Calculations on thermal-mode ALD Pt on Pt(111) (precursor: Pt(CH3)2(CO)2, co-reactant: (CH3)3CNH2) (doses: 10 Pa for 2 s then 100 Pa for 10 s, with 5 s purges) with a mean-field microkinetic model on r2SCAN+rVV10//rev-vdW-DF2 (worse than guessing on published processes) (remark: this model missed its lab check; the model has no sink for the precursor's carbon, so any that stays limits growth; unlimited, CVD-like growth from an endless supply of gas, with solid C favoured; not yet steady) yield a net Pt loading per cycle at T = 400 °C of 88 atoms/nm².